Simulation summary

Crystal & Symmetry & System & Theory & Remark & Result \\
\hline
alpha-Si3N4 & P31c & Ti incorporated on the Si sublattice (Ti_Si), 6c site, 4-fold coordinated by nitrogen, average site–N distance 1.74 Å & HSE06 hybrid DFT & this charge state isn't settled & closest titanium–nitrogen distance, charge state 0 1.87 Å; distance of the Ti atom from the lattice site, charge 0 0.09 Å; closest titanium–nitrogen distance, charge state -1 1.91 Å; distance of the Ti atom from the lattice site, charge -1 0.15 Å; closest titanium–nitrogen distance, charge state -2 1.97 Å; distance of the Ti atom from the lattice site, charge -2 0.30 Å \\
transition state for the gas-phase protolysis reaction NbF5 + HCOOH → Nb(HCOO)F4 + HF & - & reaction path with 2S+1 = 1 & ωB97X-D3(BJ) & - & modulus of the imaginary frequency ω‡ 175 cm-1; Σq_Hirshfeld (atoms of reactant 1) 0.05 e \\
interstitial H in amorphous InGaZnO4 (cooled at 3 K/ps) & - & 168-atom sample no. 4 & HSE06 + transition-state theory with r²SCAN prefactors & a learned potential made the glass; the activation energy is too high, to judge by measurements & log D (base 10, D in cm²/s) for the +1 charge state at 100 °C -17.7; log D (base 10, D in cm²/s) for the +1 charge state at 200 °C -14.3; log D (base 10, D in cm²/s) for the +1 charge state at 300 °C -12.0; log D (base 10, D in cm²/s) for the +1 charge state at 400 °C -10.4 \\
a-In–Ga–Zn–O with cation ratio In:Ga:Zn = 1:4:1 & - & In atom (neighbours O at 2.10, 2.10, 2.12, 2.14 and 2.17 Å; nearest metal Ga at 3.26 Å; 4.43 Å from the defect) at an O vacancy (charge +1; the missing O was bonded to 3 Ga and 1 Zn; nearest metals Ga at 1.7 Å, Ga at 2.0 Å, Ga at 2.4 Å, Zn at 2.6 Å and Ga at 3.6 Å) & LAK on r²SCAN geometries & not checked against measurements; a learned potential made the glass; the isotropic part lacks core polarization; this form is never the stable one in HSE06 & isotropic ¹¹⁵In HFCC 79.0 MHz; principal value of A(¹¹⁵In) with the smallest magnitude 77.0 MHz; ¹¹⁵In hyperfine coupling tensor principal component (intermediate in magnitude) 78.0 MHz; principal ¹¹⁵In hyperfine coupling constant of greatest magnitude 83.0 MHz \\
a-In–Ga–Zn–O with cation ratio In:Ga:Zn = 1:1:2 & - & O atom (neighbours Ga at 1.82 Å (which has 4 O), Zn at 1.94 Å (4 O), In at 2.19 Å (5 O)), no defects, quench no. 3, restructured to lower energy, spectral broadening 1 eV, energy calibration based on the experimental peak position of ZnO & LAK with a full core hole on r²SCAN geometries & not checked against measurements; a learned potential made the glass & peak photoabsorption cross section in the single-peaked O K-edge spectrum 1.22 Mb \\
bond cleavage in gaseous TeO2(OH)2⁻ yielding TeO(OH)2⁻ and a neutral O atom & - & - & ωB97M-V//ωB97X-D3(BJ) & not checked against measurements; unsure, as CCSD(T) disagrees & energy change on dissociation at 0 K 3.24 eV \\
α-cristobalite SiO2(101) with 4.9 Q3 silanols (single Si-OH) per nm² & - & reaction O-H* + SiMe3Cl + NMe3 → O-SiMe3* + NMe3·HCl (first ligand exchange), surface cell area 1.63 nm² & rev-vdW-DF2//r²SCAN+rVV10 & not checked against measurements & E_ads of both co-adsorbed molecules before reaction (negative if bound) -1.39 eV; ΔE_rxn from the separated reactants to the separated products -0.93 eV; reaction energy ΔE, separated reactants → separated products, at the most favorable site found -0.99 eV; reaction energy excluding product desorption (separated reactants to adsorbed products) -1.34 eV; desorption energy of the gas-phase product 0.41 eV \\
a regular O atom near the interface of amorphous SiO2 on amorphous InGaZnO4 & - & 1.2 Å into the amorphous InGaZnO4 from interface 2, total charge +1, reaction: O-H → H on another O, sought towards the channel's middle & r2SCAN meta-GGA & one path at one site in one model; not checked against measurements & Ea,fwd 0.07 eV; reverse reaction barrier 0.33 eV; reaction energy ΔEr (EFS − EIS) -0.26 eV \\
interstitial molecular O2 in amorphous In-Ga-Zn-O with In:Ga:Zn of 5:1:6 & - & at a site beside a void where it rests at charge 0 as a triplet O2 molecule, with O bonded to Zn at 2.33 Å, and O bonded to In at 2.56 Å & DD-PBE0 & a learned potential made the glass; not checked against measurements, and a related check on crystals missed; one site in one model & (0/-2) transition level below the conduction band 0.83 eV \\
AB-type thermal RhAl ALD on Al/Rh-terminated RhAl(110) with Rh(CH2CHCH2)(CO)2 as pulse A and AlH3(N(CH3)3) as pulse B & - & doses: 10 Pa for 2 s then 100 Pa for 10 s, with 5 s purges & a mean-field microkinetic model on rev-vdW-DF2 (worse than guessing on published processes) & this model missed its lab check; the model has no sink for the precursor's carbon, so any that stays limits growth; by-products leave only because the model's crowding weakens their binding; the cycles deposit an excess of the co-reactant's metal, off the film's composition, with solid C favoured; the amount may depend on the film's assumed reach; the co-reactant alone keeps depositing its own metal & net Al atom uptake per ALD cycle at 200 °C 18000 atoms/nm²; net Rh atom uptake per ALD cycle at 200 °C 5.0 atoms/nm²; net Al atom uptake per ALD cycle at 300 °C 1.4e+06 atoms/nm²; net Rh atom uptake per ALD cycle at 300 °C 5.8 atoms/nm²; net Al atom uptake per ALD cycle at 400 °C 1.1e+07 atoms/nm²; net Rh atom uptake per ALD cycle at 400 °C 6.5 atoms/nm² \\
Co & P63/mmc & randomly placed P atoms on Co sites, 6.2 per 100 lattice sites, begun with parallel moments, atoms at rest, averaged over directions, two spin channels in parallel & r²SCAN + Kubo-Greenwood on PBEsol geometries & not checked against measurements; spin mixing could raise it; functionals differ widely on it; this functional tends to overestimate metals' moments & ρ_res 61.4 μΩ-cm; concentration-normalised residual resistivity of the defects 9.8 μΩ cm per % of sites \\
hexagonal Zr5Sn3C (zirconium tin carbide) & P63/mcm & r2SCAN-relaxed structure & LAK & - & ρ₀λ product along a (constant mean free path approximation) 31.7 ×10⁻¹⁶ Ω m²; c-axis ρ₀λ figure of merit in the constant-mean-free-path approximation 14.0 ×10⁻¹⁶ Ω m²; ρλ (constant λ, from direction-averaged σ) 22.3 ×10⁻¹⁶ Ω m² \\
In–O bond scission in aqueous In(OH)2(H2O)-OIn(OH)2(H2O), a molecular model of In2O3, by H2O with the aid of NH3 & - & 3 additional explicit water molecules, 1 M etchant, hydrolysis & r²SCAN-D4/SMD//B3LYP-D4 & this method missed its lab check; includes the metal's uptake of water; the metal may hold too few waters; forms with a further bridge, which can be much lower, were left out & Gibbs free energy of the reactant complex relative to the separated reactants at 25 °C -58.8 kJ/mol; Gibbs energy of the activated complex for indium–oxygen bond rupture minus that of the isolated reactants at 25 °C -20.0 kJ/mol; product-complex free energy at 25 °C, referenced to the free reactants -27.6 kJ/mol \\
polar orthorhombic ZrO2 (space group Pca2_1) with 12.5% of the cations replaced by Y and 12.5% by Ta & - & fully relaxed, one Zr24Y4Ta4O64 SQS, uniform switching through the tetragonal P4_2/nmc structure & HSE06 on r²SCAN+rVV10 geometries & - & computed energy gap (at the transition state) 5.35 eV \\
Mo(N(CH3)2)4 adsorbed on Mo(111) & - & - & rev-vdW-DF2 & this method missed its lab check on binding energies & ΔG_ads (harmonic approximation, 200 °C, 10 Pa) -1.85 eV; ΔG_ads (harmonic approximation, 300 °C, 10 Pa) -1.49 eV; ΔG_ads (harmonic approximation, 400 °C, 10 Pa) -1.14 eV \\
GaF3(01-12) with one added GaF3 unit & - & reaction Ga* + 3 F* + 2 SiCl4(g) → GaFCl2(g) + 2 SiFCl3(g) at the added Ga atom (originally bonded to 6 F), 2.01 nm² cell & rev-vdW-DF2//r²SCAN+rVV10 & r2SCAN+rVV10 missed its lab check on which materials etch & total reaction energy per atom removed 0.43 eV \\